Simulation summary

1. Ru3TaGe2 [P4/mmm, no. 123]: r2SCAN volume per atom 14.3 Å3/atom